[RPBE] Hf at the Σ13 (431)[-111] STGB in bcc Mo, one solute atom per 1.01 nm² (remark: the same calculation in r2SCAN missed its lab check): energy change on moving the solute from a substitutional site in bulk Mo to the most stable segregation site = -0.71 eV